DFT results

Calculations on Zr4TiO5 [C2/m] with DFT (r2SCAN) yield an average distance from Ti to its 4 nearest neighbors of 2.203 Å and an average distance from Zr to its 4 nearest neighbors of 2.219 Å.